{"compound": "amorphous InGaZnO4 of low density (5.53 g/cm³)", "system": "O atom (bonded to 1 In and 2 Zn; 3.50 Å from the defect) at an O vacancy holding one H (charge -1; as H on metal; the missing O was bonded to 2 In and 1 Ga; nearest metals In at 1.4 Å, In at 2.1 Å, Ga at 2.7 Å, Ga at 3.2 Å and Zn at 3.2 Å)", "method": "r²SCAN", "remark": "such values missed their lab check; a learned potential made the glass; it may ionize in a larger cell; metals trap two of the electrons, and in HSE06 such forms are almost never as stable as charge +1", "nuclear quadrupole coupling constant C_Q of ¹⁷O [MHz]": 4.50, "η_Q": 0.53}
{"compound": "amorphous In-Ga-Zn oxide (In:Ga:Zn = 1:1:2)", "system": "O atom (bonded to 2 In, 1 Ga and 1 Zn; 3.70 Å from the defect) at interstitial H (charge -1; as a hydroxyl; nearest metals Zn at 2.5 Å, In at 2.6 Å, Zn at 2.6 Å, Zn at 2.9 Å and Zn at 3.0 Å)", "method": "r²SCAN", "remark": "such values missed their lab check; a learned potential made the glass; it may ionize in a larger cell; metals trap two of the electrons, and in HSE06 such forms are almost never as stable as charge +1; includes a lasting rearrangement of the glass; the sign means little, as η is near 1", "nuclear quadrupole coupling constant C_Q of ¹⁷O [MHz]": 2.86, "η_Q": 0.95}
{"compound": "In-Ga-Zn oxide (amorphous, 1:3:2 metal atomic ratio)", "system": "O atom (bonded to 3 Ga at 1.88 to 1.90 Å), melt-quench model no. 1, without defects", "method": "LAK on r²SCAN geometries", "remark": "such values missed their lab check; a learned potential made the glass", "nuclear quadrupole coupling constant C_Q of ¹⁷O [MHz]": 6.05}
{"compound": "amorphous In-Ga-Zn oxide (In:Ga:Zn = 1:2:1)", "system": "O atom (bonded to 2 In and 1 Ga; 2.96 Å from the defect) at an O vacancy (charge 0; the missing O was bonded to 3 In and 1 Ga; nearest metals In at 1.3 Å, Ga at 2.0 Å, In at 2.4 Å, In at 2.5 Å and Zn at 3.1 Å)", "method": "HSE06 on r²SCAN geometries", "remark": "such values missed their lab check; a learned potential made the glass", "nuclear quadrupole coupling constant C_Q of ¹⁷O [MHz]": 6.00}